PBEsol ΔSCF on r2SCAN+rVV10 geometries predicts that a Hf atom (bonded to 10 C and 2 Cl, and to O of the surface) of intact adsorbed HfCp2Cl2 on Mo(110), with half a layer of O in threefold hollows (2×1) (coverage 0.89 per nm²) (remark: not checked against measurements; less sure for a transition metal in a compound) has a core-level Hf 4f7/2 binding-energy shift (relative to Hf bonded to 2 Cl and 10 C in gaseous HfCp2Cl2, after adding the adsorbate-free surface's work function) of -0.27 eV.
r2SCAN+rVV10 predicts that the band of the rock of NH2 bonded to Si (mixed with the bend of CH bonded to two C and Ru; 2 modes per cell) at the reacting site after the step N-H* + RuCp2 → N-Ru(C5H5)* + CpH on β-phase Si3N4 (0001) surface with areal densities of 6.0 NH2/nm² and 6.0 NH/nm² (computational cell 1.5 nm² in area) (remark: such values missed their lab check in r2SCAN+rVV10; the product may have lower forms) has a harmonic wavenumber of the band's lowest mode of 902 cm-1, a harmonic wavenumber of the band's highest mode of 915 cm-1, a harmonic wavenumber (as seen by a field normal to the surface) of 914 cm-1 and a harmonic wavenumber (as seen by a field parallel to the surface) of 909 cm-1.
ωB97X-D3(BJ) predicts that the gas-phase reaction RhH2F4 + H2 → RhH3F3 + HF (remark: a species has a lower, rearranged form; a species is a high-lying quartet, not what would really form) has a reaction entropy at 298 K and 1 bar of 28.6 J/(mol K) and a zero-point contribution to the reaction enthalpy of 17.9 kJ/mol.
r2SCAN+rVV10 gives Si/Ce co-doped tetragonal Hf0.5Zr0.5O2 (P42/nmc) with 3.12% Si and 3.12% Ce on the cation sites (zero stress, one Hf15Zr15SiCeO64 special quasirandom structure (SQS)) (remark: not checked against measurements; the tetragonal cell is distorted, and is tetragonal only on average) a shortest edge of the pseudocubic cell of 5.075 Å, a middle edge of the pseudocubic cell of 5.075 Å and a longest edge of the pseudocubic cell of 5.216 Å.